DFT results

We ran r2SCAN ΔSCF on an In atom (neighbours O at 2.09, 2.11, 2.12, 2.12 and 2.24 Å; nearest metal Zn at 2.98 Å) in low-density amorphous InGaZnO4 (4.75 g/cm³) (melt-quench model no. 2, without defects) (remark: not checked against measurements; a learned potential made the glass) and found that its In 3d BE shift vs. mean In BE of the defect-free film is 0.03 eV.
We ran RPBE//r2SCAN+rVV10 on the reaction Cu(CO)2* + 2 Cl* → Cu vacancy + CuCl2(CO)2(g) at a top Cu atom (originally bonded to 4 Cl) on CuCl2(001) facet (simulation cell with a 1.67 nm² cross-section parallel to the surface) (remark: not checked against measurements; a lower magnetic state may exist; an electron also moves, which the equation doesn't show; its electronic state is in doubt) and found that its desorption energy (E_des) of the etch product is 0.42 eV.
When N on O's site next to interstitial H in monoclinic HfO2 (P21/c) (charge +2, on the O site with 3 Hf at 2.04 to 2.14 Å, atom: N with 1 H at 1.02 Å, 1 O at 1.49 Å and 2 Hf at 2.17 to 2.27 Å, part of the defect) is calculated with PBEsol ΔSCF on r2SCAN geometries (remark: such values missed their lab check), the N 1s binding energy minus that of nitrogen substituting for oxygen in charge state -1 is 4.45 eV.
When the reaction [C4H7O2]* + Ru(tmm)(CO)3 → [C4H7O2]Ru(tmm)(CO)2* + CO (Ru(tmm)(CO)3 = tricarbonyl(trimethylenemethane)ruthenium) at a full inhibitor layer of butanoic acid (bound by nPrCOOH + OH* → C4H7O2* + H2O; 0.7 per nm²) on methylated a-SiO2 slab modeling SiOCH, bearing 2.8 Si-CH3 groups and 1.4 OH groups per nm² (cell footprint 1.45 nm²) is calculated with rev-vdW-DF2//r2SCAN+rVV10 (remark: not checked against measurements; an unconfirmed saddle; one patch of a glass that a learned potential made; the slab may have a lower form), the apparent activation energy relative to the separated reactants is 1.40 eV and the activation barrier from the adsorbed state is 1.88 eV.
We ran one-shot HSE06 on r2SCAN+rVV10 orbitals and geometries on a freestanding Hf0.5Zr0.5O2 membrane with (110) faces and 8 cation layers, derived from the monoclinic P21/c polymorph (hafnium planes alternating with zirconium planes, each surface carrying 1 NH in place of 1 O per 38 Å² cell) (remark: not checked against measurements; sensitive to the arrangement of H; the k-mesh can miss a band edge) and found that its depth of the valence band maximum below the higher of the two surface vacuum levels is 6.12 eV, its depth of the valence band maximum below the lower of the two surface vacuum levels is 6.07 eV, its EEA on the high-vacuum-level side of the film is 1.24 eV, its lower-vacuum-level-side electron affinity is 1.19 eV and its calculated electronic band gap (counting any surface states) is 4.9 eV.
We ran rev-vdW-DF2 on pyridine adsorbed on bare RuO2(110) (molecularly adsorbed at 0.85 per nm²) (remark: the same calculation in r2SCAN+rVV10 missed its lab check) and found that its adsorption energy, defined as E(adsorbate/surface) − E(surface) − E(free adsorbate) is -1.97 eV.
We ran r2SCAN + T-matrix and Boltzmann transport on Al on C's site in 3C-SiC (F-43m) (charge +1, 2 unpaired electrons, no free-carrier scattering, 1e20 defects/cm³) (remark: this method missed its lab check on dopants that give free carriers; the defect's scattering is probably a little low; leaves out scattering by the defect's spin or reorientation; rough, as its electronic state depends on the k-points) and found that its average phonon-defect scattering rate at 2 THz is 0.95 ns⁻¹, its average phonon-defect scattering rate at 3 THz is 6.7 ns⁻¹, its average phonon-defect scattering rate at 4 THz is 46 ns⁻¹, its average phonon-defect scattering rate at 6 THz is 390 ns⁻¹, its average phonon-defect scattering rate at 8 THz is 230 ns⁻¹ and its average phonon-defect scattering rate at 12 THz is 140 ns⁻¹.
We ran r2SCAN on a Mn substitutional (Mn_{Si}) in elemental silicon (total magnetic moment 3 μB for q = 0 and 4 μB for q = -1) (remark: may be a broken-symmetry spin state; this method missed its lab check) and found that its trap level Et − Ev (0/1−) is 0.52 eV and its trap depth Ec − Et (0/1−) is 0.26 eV. Experiment gives Si (Fd-3m) a defect level below the conduction band of 0.43 eV (for Mn, acceptor, substitutional) and a defect level below the conduction band of 0.43 eV (for Mn, acceptor, substitutional Mn).
When the vapor-phase oxidative addition (OA) step RhCl(PF3) + H2O → RhH(OH)Cl(PF3) is calculated with ωB97X-D3(BJ) (remark: a species has a lower, rearranged form), the Rh Hirshfeld charge (product) is 0.39 e.
When Ca/Si co-substituted AlN in the layered hexagonal phase, kept flat, with cation-site fractions of 4.17% and 4.17%, respectively (0 GPa, Al44Ca2Si2N48 quasirandom supercell, single configuration) is calculated with PBEsol (remark: not checked against measurements), the total energy relative to the wurtzite structure is 203.3 meV per formula unit.
When atomic Cl on Si-terminated PtSi(011) (axes b < a < c) is calculated with detailed balance with unit sticking on optB88-vdW//rev-vdW-DF2 (remark: the same calculation in rev-vdW-DF2 missed its lab check on binding energies), the log₁₀ of the desorption rate coefficient in s⁻¹ at 200 °C is -25.7, the log₁₀ of the desorption rate coefficient in s⁻¹ at 300 °C is -18.8 and the log₁₀ of the desorption rate coefficient in s⁻¹ at 400 °C is -13.9.
When aqueous Si–Ge hydrolysis (cluster: SiH2(GeH3)-GeH3, model for: SiGe, reagent: H2O, assisting species: NH3) (3 extra explicit H2O, [etchant] = 1 M, associative alternative to the lowest pathway found) is calculated with r2SCAN-D4/SMD//B3LYP-D4 (remark: this method missed its lab check; rough, as a constrained structure stands in for a saddle; ωB97M-V's barriers for Ge and SiGe are far above those from measured etch rates), the Gibbs energy of activation at 25 °C taken as the largest increase from the reactants or any preceding minimum is 74.4 kJ mol⁻¹.
We ran harmonic transition-state theory on rev-vdW-DF2 on the surface reaction COH(ads) → OH(ads) + C(ads) on Mo/N-terminated β-Mo2N(001) (remark: this method missed its lab check on barriers) and found that its log10(k1/s⁻¹), forward step, T = 200 °C is 12.3, its log10(k1/s⁻¹), forward step, T = 300 °C is 12.4, its log10(k1/s⁻¹), forward step, T = 400 °C is 12.5 and its log10 of the reverse rate coefficient in s⁻¹ per surface site at 300 °C, for unit coverages of the reacting species is -0.2.
When CH3NHCH2C* on Ni(111) is calculated with rev-vdW-DF2, the net charge of the adsorbed species by Bader analysis is -0.29 e, the work function shift on adsorption at 1 adsorbate per 0.85 nm² is -1.26 eV and the highest unscaled harmonic adsorbate frequency ω_max is 3317 1/cm.
We ran PBEsol on rescaled r2SCAN geometries on an isolated 0.4 nm thick (110) slab of metallic rhodium (Fm-3m) (d = 3 ML, current parallel to [1-10], T = 300 K) (remark: not checked against measurements; functionals differ widely on its moments) and found that its Sharvin conductance per unit width is 9.81 G₀/nm, its Sharvin conductance per unit cross section GSh/A is 1.90 ×10¹⁵ S/m², its ballistic conductance per area normalized to the bulk value is 0.815, its conductivity relative to bulk at the same constant relaxation time is 0.634 and its majority-spin ballistic conductance fraction G_maj/(G_maj + G_min) is 53 %.
When the reaction O-H* + HfCpCl3 → O-HfCl3* + CpH (HfCpCl3 = trichloro(cyclopentadienyl)hafnium) on amorphous MoO3 with 4.1 OH per nm² (a model of molybdenum's native oxide) (1.46 nm² cell) is calculated with rev-vdW-DF2//r2SCAN+rVV10 (remark: not checked against measurements; one patch of a glass that a learned potential made), the energy of the adsorbed products relative to the separated reactants is -0.43 eV, the reaction energy between isolated reactants and isolated products is -0.10 eV, the overall energy change from isolated reactants to isolated products (with annealing of the surface) is -0.32 eV and the E_des of the gaseous product is 0.33 eV.